Calculated properties

Formula & Symmetry & Method & Result \\
\hline
B$_{3}$CaGe & P2/m & DFT-PBE & energy relative to competing phases 49 meV/atom \\
Fe$_{3}$Li$_{3}$O$_{12}$Sb$_{2}$ & P1 & DFT-r2SCAN & heat of formation -1.7 eV per atom \\